DFT results

reaction Rh(EtCp)(cod)* → Rh(cod)* + (EtCp)* on Rh(211) precovered with 7.9 NH per nm², 1.78 nm² cell, cod: 1,5-cyclooctadiene | RPBE//rev-vdW-DF2 (remark: any barrier to entering the layer is left out; only an estimate, as no saddle converged) | apparent activation energy relative to the gas-phase reactant 3.27 eV
elementary step CH3OH* ⟶ CH2OH* + H* on a Ru(0001) surface precovered with 1,5-cyclooctadiene at 1.3 nm⁻², 1.59 nm² cell, cod: 1,5-cyclooctadiene | r2SCAN+rVV10//rev-vdW-DF2 (remark: the same calculation in rev-vdW-DF2 missed its lab check on clean surfaces' barriers; any barrier to entering the layer is left out) | apparent activation energy relative to the gas-phase reactant 0.04 eV
N(CH3)2 elimination from surface-bound Mo(N(CH3)2)4, giving adsorbed Mo(N(CH3)2)3 and adsorbed N(CH3)2, on Mo(321) with 5.4 Al atoms/nm² preadsorbed, cell cross-section 1.67 nm^2 | RPBE//rev-vdW-DF2 (remark: the top lies below the separated reactants or products) | apparent activation energy relative to the gas-phase reactant 0.31 eV
loss of one H atom from adsorbed Ir(CH2CHCH2)(CO)3 to the Ir(211) surface, leaving Ir(CH2CHCH)(CO)3* and H*, at a hydrogen precoverage of 5.5 atoms per nm², cell cross-section 1.82 nm^2 | RPBE//rev-vdW-DF2 | apparent activation energy relative to the gas-phase reactant -0.36 eV